HfZrPtTe<sub>6</sub> in P3m1, no. 156, neutral vacant Te site (site 2 of 6), relative to the pure elements, supercell of 36 atoms; r2SCAN meta-GGA (remark: doubtful: it includes the strain energy of another functional's geometry); energy of formation 3.35 eV
ZrTaV2Ge2 in P4mm, neutral Zr interstitial, 24-atom cell, from the pure elements; optB86b-vdW (remark: doubtful: it includes the strain energy of another functional's geometry); energy of formation 7.79 eV
SnGe<sub>6</sub>Si<sub>9</sub> in Pm, no. 6, neutral Li interstitial defect, relative to the pure elements, supercell of 32 atoms; rev-vdW-DF2 (remark: doubtful: it includes the strain energy of another functional's geometry); energy of formation 0.16 eV
NbOsSb in F-43m, no. 216, neutral vacant Os site, relative to the pure elements, supercell of 24 atoms; DFT (PBEsol); energy of formation 3.03 eV
Hf<sub>2</sub>AlSi<sub>2</sub> in Immm, no. 71, neutral vacant Si site, relative to the pure elements, supercell of 30 atoms; r2SCAN+SOC (remark: doubtful: it includes the strain energy of another functional's geometry); energy of formation 1.38 eV
Ca<sub>3</sub>Cu<sub>2</sub>Zn<sub>2</sub>Sb<sub>4</sub> in P-3m1, no. 164, neutral Zn on the Cu site, relative to the pure elements, supercell of 44 atoms; r2SCAN meta-GGA; energy of formation 0.62 eV
GaAl5PAs5 in Pmm2, neutral As vacancy (site 2 of 5), 24-atom cell, from the pure elements; r2SCAN meta-GGA; energy of formation 4.01 eV
GaB<sub>3</sub>N<sub>2</sub>P<sub>2</sub> in Cm, no. 8, neutral Ga on the P site (next to 3 B), relative to the pure elements, supercell of 32 atoms; HSE06 hybrid DFT (remark: doubtful: it includes the strain energy of another functional's geometry); energy of formation 1.45 eV
cubic perovskite TlMnCl<sub>3</sub>, neutral Li interstitial defect, relative to the pure elements, supercell of 30 atoms; HSE06 hybrid DFT (remark: doubtful: it includes the strain energy of another functional's geometry); energy of formation 0.37 eV
Sc<sub>6</sub>IrSb<sub>2</sub> in P31m, no. 157, neutral Sb on the Sc site (11-fold site), relative to the pure elements, supercell of 27 atoms; MACE-MPA-0 (machine-learned potential); energy of formation 0.76 eV
TaNb4VC3 in P1, neutral V vacancy, 36-atom cell, from the pure elements; TM (remark: doubtful: it includes the strain energy of another functional's geometry); energy of formation 4.87 eV
ZrCo<sub>3</sub>Ni<sub>3</sub>Ge<sub>6</sub> in P31m, no. 157, neutral vacant Co site, relative to the pure elements, supercell of 39 atoms; MACE-MPA-0 (machine-learned potential); energy of formation 0.67 eV
Ba<sub>2</sub>AgZn<sub>3</sub>In<sub>4</sub> in P-4m2, no. 115, neutral Ba on the In site (site 2 of 3), relative to the pure elements, supercell of 30 atoms; HSE06 hybrid DFT (remark: doubtful: it includes the strain energy of another functional's geometry); energy of formation 1.06 eV
Be<sub>3</sub>Nb in R-3m, no. 166, neutral vacant Be site (site 3 of 3), 48-atom supercell, Nb-rich conditions; DFT-LDA (remark: doubtful: it includes the strain energy of another functional's geometry); energy of formation 2.48 eV
Ta<sub>13</sub>W<sub>3</sub> in Amm2, no. 38, neutral vacant W site (next to 7 Ta and 1 W), 32-atom supercell, W-rich conditions; HSE06 hybrid DFT (remark: doubtful: it includes the strain energy of another functional's geometry); energy of formation 3.42 eV
Al<sub>2</sub>PAs in Pca2<sub>1</sub>, no. 29, neutral vacant Al site (next to 3 As and 1 P), relative to the pure elements, supercell of 32 atoms; r2SCAN+D3(BJ) (remark: doubtful: it includes the strain energy of another functional's geometry); energy of formation 3.67 eV